Simulation summary

According to r²SCAN+rVV10, MgSnF6 (R-3) has a D$_{calc}$ of 4.21 g/cm^3, an energy relative to competing phases of -87 meV atom⁻¹ and a cohesive energy of 4.53 eV per atom.
According to r²SCAN+rVV10, SiO$_{4}$H$_{4}$ (I4$_{1}$/a, tetragonal) has a ΔE$_{f}$ of -1.67 eV per atom. Experimentally, SiO4H4 (phase not stated) has a formation enthalpy of -1481.1 kJ/mol (298 K).
At the r²SCANh level, Ba$_{3}$Li$_{4}$Ge$_{2}$N$_{6}$ (C2/m, monoclinic) shows a net magnetic moment μ of 0.00 μB per atom.
At the r²SCAN+U level, MnMgO$_{2}$ (R$\bar{3}$m, rhombohedral) shows a calculated E$_{g}$^dir of 2.75 eV.
At the r2SCAN meta-GGA level, LiBO$_{2}$ (R3, rhombohedral) shows a D$_{calc}$ of 1.86 g/cm^3, an energy relative to competing phases of 77 meV atom⁻¹ and a cohesive energy of 5.85 eV per atom. Measurements on LiBO2 (P21/c) find a density of 2.18 g/cm³.
According to r²SCAN+rVV10, KOsWO6 (Ima2) has a largest altermagnetic band splitting of 0.12 eV, a mean altermagnetic spin-splitting energy ⟨ΔE⟩ of 0.016 eV and an E(lowest non-altermagnetic order) − E(lowest altermagnetic order) of 4.3 meV per magnetic atom.
At the r2SCAN meta-GGA level, SnCdCs$_{2}$ (Cmcm, orthorhombic) shows a net magnetic moment μ of 0.00 μB per atom.
At the r2SCAN meta-GGA level, Ru4Si3Te (R3) (no spin) shows a volume of 14.4 A^3/atom.
At the r²SCAN+rVV10 level, TlRbBr$_{3}$ (C2/m, monoclinic) shows a ΔE$_{f}$ of -1.17 eV per atom.
According to HSE06 hybrid DFT, RbAuS$_{2}$O$_{8}$ (P$\bar{1}$, triclinic) has a ΔE$_{f}$ of -1.24 eV per atom.
At the r2SCAN meta-GGA level, B4 Ge1 Ti1 V2 (P-6m2) shows a volume of 9.7 A^3/atom.
At the r²SCAN0 level, MgCaCs$_{2}$F$_{6}$ (Fm$\bar{3}$m, cubic) shows a calculated E$_{g}$^dir of 10.91 eV, a D$_{calc}$ of 4.58 g/cm^3 and an energy relative to competing phases of 11 meV atom⁻¹.